Computed values

Compound; Space group; System; Method; Remark; Result
Ba2Cu4Zn5 (001) surface; C2/m, monoclinic; 18.7 Å thick; r2SCAN+SOC; doubtful: it includes the strain energy of another functional's geometry; surface formation energy 0.77 J/m²
BaRhZn2 (11-20) surface; R3m, rhombohedral; 4.4 Å thick; r2SCAN; -; density of states N(E) averaged over approximately E_F ± 0.2 eV 0.364 states/eV per atom
KY2MnO5; Immm, orthorhombic; -; r2SCAN; -; volume per atom 13.5 Å³/atom
CrSi (chromium monosilicide); P4/nmm, tetragonal; (100)-oriented surface, 10.5 Å thick; LDA; doubtful: it includes the strain energy of another functional's geometry; surface formation energy 3.40 J/m²